DFT results

clean Co(0001) surface, surface Co atom (bonded to 9 Co, and to Al of the adsorbate; level with the adsorbate-free surface's top heavy atom; one of 3 alike) beside reacted AlEt3 (split into C4H10Al (on Co) and C2H5 (on Co)), 1.19 nm⁻² coverage by RPBE ΔSCF on r²SCAN+rVV10 geometries (remark: its lab check passed, but had no case like this; its calibration, in a metal, may not carry over; other products may be lower; about the mean of a spin-split line) → Co 2p3/2 binding energy (referenced to the Fermi level, calibrated to one measured line) 778.18 eV